Calculated properties

Compound	System	Functional	Remark	Result
isolated slab with 8 metal-atom layers built from bulk ferroelectric Pca21 HfO2 in the (011) orientation	polarization along c, HF adsorbed on both sides, 1 per side per 37 Å² surface cell	one-shot HSE06 on r²SCAN+rVV10 orbitals and geometries	not checked against measurements; includes the effect of the field from its faces' net charge; the bare film is only metastable; it may have no barrier to the lower form; only metastable	average adsorption energy E_ads per HF molecule, referenced to the clean slab (negative if favourable) -2.477 eV
a free-standing (101) film of 8 cation layers cut from polar orthorhombic (Pca21) ZrO2	polar axis c, with 2 × (F⁻ added on the positive face and O replaced by F on the negative face) per 37 Å² cell	r²SCAN on r²SCAN+rVV10 geometries	not checked against measurements; includes the effect of the field from its faces' net charge; the bare film is only metastable	formation energy per surface charge pair from the bare film and HF, with H2O as byproduct (negative values are favorable) -3.122 eV